Calculated properties

According to DD-PBE0 on HSE06 geometries, S incorporated on the O sublattice in cubic In₂O₃ (charge +3, spin 1/2, about C1 symmetry, nucleus: In with 6 O at 2.11 to 2.22 Å, 4.84 Å from the atom with the most spin) (remark: this charge is never the stable one) has a quadrupolar coupling constant CQ of ¹¹⁵In of -109 MHz and a net spin within the atom's Voronoi cell of 0.001 electrons.